Calculated properties

Calculations on LaPdGa (space group Pnma) with r2SCAN yield a superconducting temperature at other mu star (0.10) of 1.8 K and a superconducting temperature at other mu star (0.16) of 0.74 K.
With r2SCAN, we obtain for Mo5B2P (space group I4/mcm) a superconducting temperature at other mu star (0.10) of 16 K and a superconducting temperature at other mu star (0.16) of 11 K.
With PBEsol + spin-orbit coupling, we obtain for yuanjiangite (AuSn) a superconducting temperature at other mu star (0.10) of 0.83 K and a superconducting temperature at other mu star (0.16) of 0.24 K.
With PBEsol + spin-orbit coupling, we obtain for ThAs (space group Fm-3m) a superconducting temperature at other mu star (0.10) of 0.00 K and a superconducting temperature at other mu star (0.16) of 0.00 K.
With r2SCAN, we obtain for Pd2B (space group Pnnm) a superconducting temperature at other mu star (0.10) of 0.15 K and a superconducting temperature at other mu star (0.16) of 0.00 K.
With r2SCAN, we obtain for CoGaAl (space group Pnma) a superconducting temperature at other mu star (0.10) of 0.00 K and a superconducting temperature at other mu star (0.16) of 0.00 K.
With r2SCAN, we obtain for Ca3Rh8B6 (space group Fmmm) a superconducting temperature at other mu star (0.10) of 0.33 K and a superconducting temperature at other mu star (0.16) of 0.00 K.
Calculations on La2RhSi3 (space group P6/mmm) with r2SCAN yield a superconducting temperature at other mu star (0.10) of 0.00 K and a superconducting temperature at other mu star (0.16) of 0.00 K.